Simulation summary

We ran a fit to the RPA's screening (on r2SCAN's bands) on As2TeSe2 [C2/m, No. 12] and found that its range-separation parameter μ is 1.18 Å⁻¹.

We ran HSE on defect chalcopyrite ZnGa2Te4 and found that its volume per atom is 31 Å³ per atom.

We ran r²SCAN on Ta2Nb3 [I4/mmm, No. 139] and found that its volume per atom is 18 Å³ per atom.

When the (20-1) surface of MnFeSi2 [P21] is calculated with r²SCAN, the specific surface energy is 2.0 J/m².